HfGe2 in P3_212, Sc_Hf center, 1/9 substitution
functional: PET-OMAD-S (machine-learned potential)
substitution energy E_sub: 0.07 eV

Mo3As in Pm-3n
functional: HSE
cell volume per atom: 14.8 Å³ per atom